Simulation summary

compound  case  theory  (Z*11 + Z*22)/2 of Ga, mean, with axis 3 along c [e]  mean Z*33 of Ga (3 ∥ c) [e]  (Z*11 + Z*22)/2 of Be, mean, with axis 3 along c [e]  mean Z*33 of Be (3 ∥ c) [e]  (Z*11 + Z*22)/2 of Ge, mean, with axis 3 along c [e]  mean Z*33 of Ge (3 ∥ c) [e]
wurtzite GaN with 4.17% Be and 4.17% Ge on the cation sublattice  stress-free, one quasi-random Ga44Be2Ge2N48 cell  r2SCAN+rVV10  2.63  2.76  1.86  1.95  3.06  3.17